Calculated properties

Th3P4-type Hf₃N₄, neutral Hf vacancy, Hf-rich by r2SCAN → formation energy 8.40 eV
cubic CaAuBi, neutral Au vacancy, Au-rich by r²SCAN+rVV10 → formation energy 0.38 eV
orthorhombic MgSnN₂, neutral N vacancy, site 4a at 0.09 0.13 0.38, N-rich by r2SCAN → formation energy 1.90 eV
cubic Y₃SnC (Pm3̄m, No. 221), neutral Sn vacancy, Sn-rich by r2SCAN → formation energy 4.79 eV